Task: estimate the LAK result for MgBe2P2 (space group P-3m1).
Answer: calculated least direct gap 3.40 eV